DFT results

compound  system  functional  remark  initial-state Zn 1s binding-energy shift (relative to its element's mean in the defect-free film) [eV]  initial-state Zn 1s binding-energy shift (relative to the same atom without the defect) [eV]
underdense amorphous InGaZnO<sub>4</sub> of density 4.75 g/cm³  Zn atom (bonded to 4 O; 3.51 Å from the defect) at interstitial H (charge -1; as H on metal; nearest metals Ga at 1.6 Å, Ga at 3.3 Å, Zn at 3.5 Å, Zn at 3.5 Å and Ga at 3.6 Å)  r2SCAN meta-GGA  not checked against measurements; a learned potential made the glass; usually not the lowest form at this charge; includes a lasting rearrangement of the glass; without the cell's charged background, about 0.2 eV higher per unit of positive charge; with the core hole its sign may differ  -0.36  -0.18